Calculated properties

We ran DD-PBE0 on HSE06 geometries on Sc on Hf's site next to Si on Hf's site in monoclinic HfO2 (space group P21/c) (charge 0, spin 1/2, about C1 symmetry, nucleus: Hf with 7 O at 2.03 to 2.25 Å, 2.21 Å from the atom with the most spin) (remark: a lower, rearranged state exists; the isotropic part lacks core polarization) and found that its isotropic ¹⁷⁷Hf hyperfine coupling a is -21.3 MHz and its axial ¹⁷⁷Hf hyperfine coupling b (A∥ = a + 2b) is -0.66 MHz.